Computed values

At the DFT-r2SCAN level, O vacancy with added F near the amorphous HfO$_{2}$/amorphous In$_{3}$GaZn$_{2}$O$_{8}$ interface (at a depth of 0.5 Å in amorphous In$_{3}$GaZn$_{2}$O$_{8}$ from interface 1) (remark: one site in one model; a lower structure may be missing; not checked against measurements) shows a fluorine binding energy with respect to interstitial F 5.4 Å into amorphous In$_{3}$GaZn$_{2}$O$_{8}$ (positive = bound), Fermi level at the valence-band maximum of amorphous In$_{3}$GaZn$_{2}$O$_{8}$ of 2.32 eV and a fluorine binding energy with respect to interstitial F 5.4 Å into amorphous In$_{3}$GaZn$_{2}$O$_{8}$ (positive = bound), Fermi level in the middle of the amorphous In$_{3}$GaZn$_{2}$O$_{8}$ band gap of 3.13 eV.